compound; space group; case; method; formation energy [eV/atom]
Sc5Si1.5Sn1.5; #193; random alloy; r2SCAN; -0.76